First-principles data

Within DD-r2SCAN, Mn on the Si site (Mn(Si)) in beta-silicon carbide (spin magnetic moments of 2 and 3 μB in charge states +1 and 0, respectively) is found to have a mass-weighted displacement ΔQ between charge states +1 and 0 of 0.82 amu^½ Å and a max. atomic displacement, +1/0 of 0.07 Å.

An O atom (bonded to 2 Ga and 1 Zn; 3.62 Å from the defect) at interstitial H (charge -1; as a hydroxyl; nearest metals Ga at 2.3 Å, Ga at 2.4 Å, Ga at 2.6 Å, Ga at 2.7 Å and Zn at 3.1 Å) in a-GaZnO (Ga:Zn = 5:1) was studied in LAK on r2SCAN geometries (remark: such values missed their lab check; a learned potential made the glass; metals trap two of the electrons), where its ¹⁷O NMR quadrupolar coupling parameter C_Q equals 4.90 MHz.

Zn on the Zr site (Zn(Zr)) in baddeleyite (zirconium dioxide) (spin magnetic moments of 1 and 0 μB in charge states -1 and -2, respectively) was studied in HISS (remark: one charge is never the lowest (negative U); such barriers missed their lab check, and real ones can be far lower), where its classical electron-capture energy barrier from the crossing of the configuration-coordinate curves, initial charge -1 equals 1.53 eV and its Eb (Marcus), electron capture, q = -1 equals 1.57 eV.

Mg on Al's site next to N on O's site in alpha-Al2O3 (R-3c) (charge +2) was studied in r²SCAN, where its Bader charge of one O atom 2.7 Å from the defect center equals -1.65 e, its Bader charge of one O atom 2.8 Å from the defect center equals -1.68 e, its Bader charge of one O atom 2.9 Å from the defect center equals -1.67 e, its Bader charge of one Al atom 2.9 Å from the defect center equals 2.49 e, its Bader charge of one O atom 3.0 Å from the defect center equals -1.67 e and its Bader charge of one O atom 3.1 Å from the defect center equals -1.65 e.

An O atom (in CH3AlClO3; bonded to O and C; accepting an H bond from O) of the adsorbed product of the step O-AlMeCl* + O3 → O-AlCl(CH2-OOOH)* (earlier: AlMe2Cl monomer binds at O-H and loses Me as CH4) on α-cristobalite SiO₂(101) slab with single (Q3) silanols at a coverage of 4.9 nm⁻² (adsorbed at a surface density of 0.61 × 10¹⁴ per cm²) was studied in PBEsol ΔSCF on r2SCAN+rVV10 geometries (remark: not checked against measurements; the product may have lower forms), where its O 1s core-level shift with respect to O bound to another O in gaseous O₃ equals -1.78 eV.

polar orthorhombic (Pca21) ZrO2 with Mg on 6.25% of the cation sites and Ta on 12.5% of the cation sites (stress-free, one quasi-random Zr26Ta4Mg2O64 cell, uniform polarization reversal with the polar and spacer layers swapping roles) was studied in HSE06 on r2SCAN+rVV10 geometries (remark: the band's highest image may be no saddle; another path to the same state is lower), where its calculated bandgap (at the transition state) equals 5.57 eV.

Within RPBE on r2SCAN+rVV10 geometries, a shorted capacitor of polar (Pca21) Hf0.5Zr0.5O2 (001) between Ti-ended TiN(111) electrodes (8 cation planes thick, ordered alloy, rock-salt TiN strained to fit the film, abrupt single-domain model, polarization counted from cubic fluorite, with 1/2 O added for each outermost cation at its top interface, polarized away from the top interface) (remark: the same calculation in HSE06 missed its lab check; the film became distorted at an interface) is found to have a Schottky barrier for electrons ΦBn (P away from the contact) of 0.68 eV and an electron injection barrier at the electrode to which the polarization points of 0.32 eV.

A Ga atom (bonded to 5 O at 1.87 to 2.10 Å) in amorphous 1:4:1 indium-gallium-zinc oxide (pristine, quenched model 5) was studied in LAK on r2SCAN geometries (remark: such values missed their lab check; a learned potential made the glass), where its NQCC C_Q for Ga-71 equals 15.5 MHz.

the reaction Ni(CH2CHCH2)(Cp)* → Ni(cyclo[CCHCHCHCH])(CH2CHCH2)* + H* on Ni/Si-terminated NiSi(111) precovered with 2.6 H per nm² (1.16 nm² cell) was studied in harmonic transition-state theory on RPBE//rev-vdW-DF2 (remark: the layer rearranges into a higher form than its reference, and a lower one may exist; any barrier to entering the layer is left out; may be too fast, as any rise to the separated fragments isn't counted), where its log10 of the reactive sticking coefficient at 300 °C, neglecting site blocking by the layer equals -12.2.

Within HSE, N on the O site (N(O)) in cubic scandia (#206) (spin magnetic moments of 2 and 1 μB in charge states +3 and +2, respectively) (remark: one charge is never the lowest (negative U); such barriers missed their lab check, and real ones can be far lower) is found to have a classical electron-capture energy barrier from the crossing of the configuration-coordinate curves, initial charge +3 of 2.25 eV, an Eb (Marcus), electron capture, q = +3 of 1.93 eV, a classical thermal barrier for hole capture from the 1D configuration-coordinate model, starting charge state +2 of 0.01 eV and a hole capture barrier from Marcus theory (initial charge state +2) of 0.01 eV.

the third intermediate in the aqueous cleavage of the Si-Si bond of SiH2(SiH3)-SiH3 (a cluster model of silicon) by F⁻ (6 further explicit waters, etchant at 1 mol/L, associative path; at this point: with the bond broken and a new group on the center) was studied in ωB97M-V/SMD//B3LYP-D4, where its IAO charge on the central Si atom equals 0.88 e and its IAO atomic charge on the departing Si atom equals -0.28 e.

A H interstitial defect (Hᵢ) in zinc-blende ZnS (#216) (charge -1, atom: S with 4 Zn at 2.31 to 2.67 Å, 4.5 Å from the defect) was studied in r²SCAN, where its ground-state q_Bader(S) equals -0.94 e and its change in S Bader charge relative to the perfect crystal equals 0.00 e.

Within rev-vdW-DF2, HCl* → Cl* + H* on Si-terminated NbSi₂(10-12) with 5.2 Cl/nm² preadsorbed (cell cross-section 1.53 nm^2) (remark: this method missed its lab check on clean surfaces' barriers; any barrier to entering the layer is left out) is found to have an energy of the activated complex relative to the reactant in the gas phase of -0.04 eV.

An In atom (bonded to 6 O; 3.36 Å from the defect) at an O vacancy (charge +2; the missing O was bonded to 1 In, 1 Ga and 1 Zn; nearest metals Ga at 1.8 Å, Zn at 2.1 Å, In at 2.4 Å, Zn at 3.3 Å and In at 3.4 Å) in amorphous 5:1:3 indium-gallium-zinc oxide was studied in r²SCAN (remark: not checked against measurements; a learned potential made the glass; without the cell's charged background, about 0.2 eV higher per unit of positive charge; with the core hole its sign may differ), where its In 1s binding energy shift in the initial-state approximation, relative to the In mean in the pristine film equals -0.32 eV and its In 1s BE shift (initial state only, same atom, defective minus pristine) equals -0.07 eV.

the reaction Hacac* → acac* + H* on Al/Cu-terminated θ-CuAl2(101) (Hacac: acetylacetone (enol), acac: acetylacetonate) was studied in r2SCAN+rVV10//rev-vdW-DF2 (remark: the same calculation in rev-vdW-DF2 missed its lab check), where its activation energy from the adsorbed reactant equals 0.37 eV and its energy of the activated complex relative to the reactant in the gas phase equals -1.05 eV.

Within transition-state theory on ωB97M-V//r2SCAN+rVV10, the reaction O-H* + Ti(NMe2)4 → O-Ti(NMe2)3* + HNMe2 (first ligand exchange) on AlN(10-10) with OH on every surface Al and H on every surface N, one per atom (periodic surface cell, 0.93 nm²) (remark: r2SCAN+rVV10 missed its lab check on barriers; a lower path may exist) is found to have a log10 of the rate constant in s⁻¹ from the adsorbed state at 100 °C of 9.5, a log10 of the rate constant in s⁻¹ from the adsorbed state at 200 °C of 10.0, a log10 of the rate constant in s⁻¹ from the adsorbed state at 300 °C of 10.4 and a log10 of the rate constant in s⁻¹ from the adsorbed state at 400 °C of 10.6.

Within B3LYP-D4/C-PCM, the aqueous oxidation of the Si-C bond of Si(OSiH3)2(OH)-CH3 (a cluster model of a low-k organosilicate) by H2O2 with F⁻ (3 further explicit waters, etchant at 1 mol/L, its parts already together, multistep oxidation) (remark: this method missed its lab check) is found to have a Gibbs energy change at 25 °C on going from the structure at the foot of the ωB97M-V barrier to the one at its top of 146.5 kJ/mol.

Within HSE06-D3(BJ) on r2SCAN+rVV10 geometries, a parallel bilayer of CdBr2 midway between AbC AbC and AbC BcA stacking (sites lettered from the bottom, anions in capitals) (remark: not checked against measurements; sensitive to the layer spacing, which this method didn't relax) is found to have a relative energy with respect to AbC AbC stacking of 18.22 meV per unit cell.

Within RPBE//rev-vdW-DF2, N₂H₄ adsorbed on Ru(10-15) with a precoverage of 8.9 NH nm⁻² (cell cross-section 1.35 nm^2) (remark: the same calculation in rev-vdW-DF2 missed its lab check on clean surfaces) is found to have an E_ads (negative if bound) of -0.02 eV and an E_ads − E_ads(clean surface), positive if weaker of 1.17 eV.

zinc blende GaN with Sr on 4.17% of the cation sites and Hf on 4.17% of the cation sites (stress-free, one quasi-random Ga44Sr2Hf2N48 cell) was studied in LDA (remark: not checked against measurements), where its lattice constant a equals 4.514 Å.

Within binary-encounter-Bethe (BEB) theory on Hartree-Fock orbitals with an ωB97M-V threshold, gaseous Co(MeCp) (name: (methylcyclopentadienyl)cobalt) (remark: not checked against measurements) is found to have a total electron-impact ionization cross section at 8 eV of 0.278 Å², a total electron-impact ionization cross section at 10 eV of 1.23 Å² and a total electron-impact ionization cross section at 12 eV of 2.11 Å².

Within r2SCAN+rVV10 on rescaled r2SCAN geometries, P at a vacancy trap on the Ti sublattice of orthorhombic titanium disilicide (#63) (P at a site neighboring 8 Si) (remark: not checked against measurements; the lowest interstitial has a host atom off its site, which may take a high barrier to reach; in the undisturbed crystal it would dissolve less, bind to vacancies more strongly and perhaps move faster) is found to have a binding energy of interstitial phosphorus to the vacancy excluding ZPE (positive for attraction) of 2.87 eV and an Eb(P–vacancy) for interstitial P (positive = bound, incl. r²SCAN ZPE) of 2.88 eV.

Within LAK on r2SCAN geometries, a Zn atom (neighbours O at 1.97, 2.00 and 2.01 Å; nearest metal Ga at 2.65 Å; 1.93 Å from the defect) at an O vacancy with one H 4.2 Å away (charge 0; as H on metal; the missing O was bonded to 2 In and 1 Ga; the metals nearest to the vacant site are Ga at 1.9 Å, Zn at 1.9 Å, Zn at 2.3 Å, In at 3.1 Å and Ga at 3.8 Å) in amorphous 1:3:2 indium-gallium-zinc oxide (remark: a learned potential made the glass; this form is never the stable one in HSE06) is found to have a local s spin magnetization inside the PAW sphere of 0.051 electrons, a p contribution to the atom's net spin in its projector augmented-wave (PAW) sphere of 0.043 electrons and a d spin density integrated over the atom's PAW sphere of 0.004 electrons.

wurtzite Al₀.₆₇Sc₀.₃₃N with 16.7% Y on the cation sublattice ((0001) film, +2% biaxial strain, one Al₂₄Sc₁₆Y₈N₄₈ SQS, lowest-barrier unconstrained switching path found, 48 f.u.) was studied in LDA (remark: not checked against measurements), where its switching barrier Eb equals 24.0 meV per formula unit.